1. TiO2 (P3221, #154): DFT-r2SCAN mean electron effective mass 1.20 electron masses [experiment: TiO2 (anatase, I41/amd): electron mass = 1 m_e (single crystal)]